First-principles data

Formula; Symmetry; System; Functional; Surface energy γ [J m⁻²]
(110) ordered Hf₁.₅Ti₀.₅Ni surface; Fd3̄m; spin polarization neglected; DFT (r2SCAN); 2.1